Computed values

r2SCAN+D3(BJ) predicts that C4F6 in R-3m (+2% biaxial strain in the (0001) plane) has a lowest optical phonon at the zone centre (negative if imaginary) of -41.32 cm⁻¹.